ReFeP, thin film exposing the (010) face, thickness: approx. 8 Å by PBEsol+DMFT -> long-time d-shell moment in the paramagnet (maximum over sites) 1.222 μ_B, maximum equal-time d-shell moment 2.039 μ_B, quasiparticle mass enhancement 1.910